r2SCAN predicts that La3Co2In7 [No. 65] has a nearest-neighbour Co–In distance of 2.55 angstrom and a nearest-neighbour La–In distance of 3.28 angstrom. r2SCAN predicts that Li2DySbS4 [P2/m] has a nearest-neighbour Li–S distance of 2.71 angstrom, a nearest-neighbour Dy–S distance of 2.73 angstrom and a nearest-neighbour Sb–S distance of 2.74 angstrom.